DFT results

* CaN6Y3Zr2 in #12, (1 0 0) face, 21.3-Å-thick slab: optB88-vdW WF 2.6 eV
* N2O3Sc6 in #12: r2SCAN mean bond length at the N site for 6-fold coordination 2.201 Å, mean bond length at the O site for 6-fold coordination 2.246 Å
* Br4Cl2NiRb2 in #139, Co at the Ni position, sublattice concentration 1/4: r2SCAN substitution energy E_sub 0.0 eV
* Ta2TiW8, (001) surface slab, ~14 Å thick, indexed on the ordered crystal's axes, outermost W replaced by Mo: PBEsol calculated band-gap energy 0.0 eV
* Nb3V5 in #65, (0 1 0) face, 11.1-Å-thick slab: HSE06 calculated band-gap energy 0.0 eV
* AlB2-type B2Ta: WC electronic DOS in a window of about ±0.4 eV centered on the Fermi energy 0.316 states/eV per atom
* Cl3CuRb in #15, neutral Cu vacancy (site 1 of 2), 40-atom cell, μ_i = μ_i(pure element): r²SCAN+D3(BJ) defect formation energy 2.6 eV
* Ni2PdZn3 in #123, (1 1 0) face, 5.9-Å-thick slab: HSE06 (remark: doubtful) electronic DOS in a window of about ±0.2 eV centered on the Fermi energy 0.253 states/eV per atom
* Pd6AuSb2 in C2/m: r2SCAN lattice constant a 8.789 Å, b-axis length 4.079 Å, c lattice constant 8.537 Å, volumetric mass density 11.97 g/cm³, average nearest-neighbour interatomic distance 2.728 Å, β (conventional cell) 102.1 deg
* Al5InP2As3Sb in Pmm2: PET-OMAD-S (machine-learned potential) V/N 24 Å3/atom
* MnPt4Fe2Co3 in P2/m: r2SCAN electronic DOS in a window of about ±0.4 eV centered on the Fermi energy 0.768 states/eV per atom, spin polarization near the Fermi level -56.11 %, largest local spin magnetic moment μ_spin 3.651 Bohr magnetons
* Ga2PdSc3 in #123, (1 0 1) face, 12.6-Å-thick slab: r²SCAN+SOC WF 3.5 eV